formula; space group; method; remark; magnetic energy difference ΔE = E_other − E_FM (lowest-energy other order) [meV per magnetic atom]
monoclinic molybdenum dioxide; P21/c, #14; r2SCAN; the magnetic order is undecided; -3
Ba3IrO6; P21/c; r2SCAN; -; -24
Sc4Mg11Si; P21/m; r2SCAN; -; -41
Li2CoN; P-3m1, #164; r2SCAN; -; -234
Cs3Co2NbN4; P-1, #2; r2SCAN; -; -60
ThCo3; R-3m, #166; r2SCAN; -; -27
MnTiV4O14; R-3; r2SCAN+U; -; -4
Cu3Mn2Ta2O12; Pn-3, #201; r2SCAN+U; -; -69
MnSnTe2; R-3m; r2SCAN+rVV10; -; -21
GaCrMo2O8; Immm, #71; r2SCAN+U; -; 2
cubic Laves phase TaCo2; -; r2SCAN; -; 35
Ba3(O2)4; C2/m; r2SCAN; -; -7
Sr2MnFe3As4; P42/mcm, #132; r2SCAN; -; -205
thorium dinitride (ThN2); C2/m, #12; r2SCAN; -; -60
NiFeHfTi2Mo17S39; P1, #1; r2SCAN; the magnetic order is undecided; 0.0
Ge7V3O20; Cmmm, #65; r2SCAN+U; -; -6